DFT results

compound & system & functional & remark & smallest Ti-Al spacing around the Ti solute [Å] & minimum Ti-Ti distance from the solute [Å] & atomic magnetic moment of the Ti solute, Hirshfeld partitioning [Bohr magnetons] & V$_{Voronoi}$ of the Ti solute [Å3] \\
\hline
Ti substituting for Sc at the coincidence interface of Al3Sc(111) with Ti-terminated TiN(111) & most stable site, one solute atom per 0.87 nm², matched at 1:4 surface cells, rotated by 0°, TiN strained by -3.4% and -3.4% & DFT-r2SCAN & an idealized interface, with no sites tried inside the TiN & 2.79 & 2.96 & 0.00 & 16.7 \\